Calculated properties

According to r²SCAN+rVV10, (cyclopentadienyl)tris(dimethylamido)hafnium adsorbed on SiO₂ (amorphous, Si-CH₃ surface density 4.1/nm²) (1.45 nm² supercell) (remark: one patch of a glass that a learned potential made; the slab may have a lower form) has a nearest-neighbour distance from the molecule's Hf to surface H of 3.32 angstrom and an adsorbate net charge from Bader analysis of 0.02 e.